Calculated properties

Within LDA, PbB₂ZrO₆ (space group No. 148) is found to have a cell volume per atom of 11.9 Å³ per atom.
LiCu₂SbS₄ (space group No. 121) was studied in vdW-DF3-opt1, where its formation energy per atom equals -0.53 eV per atom.
Na₂MnSnI₆ (space group No. 146) was studied in LDA (remark: doubtful: it includes the strain energy of another functional's geometry), where its formation energy per atom equals -0.96 eV per atom.
Within r2SCAN, CaPbTe₂ (space group No. 123) is found to have a frequency of the lowest Γ-point optical mode (negative values denote imaginary frequencies) of 31.68 cm⁻¹, a lattice thermal conductivity (κ_xx + κ_yy + κ_zz)/3 at 300 K of 2.150 W/mK, a phonon thermal conductivity perpendicular to the c-axis at 300 K of 2.054 W/mK, a lattice thermal conductivity in the c direction at 300 K of 2.340 W/mK and a Tr(κ_L)/3 at 300 K with zero isotopic mass variance of 2.171 W/mK.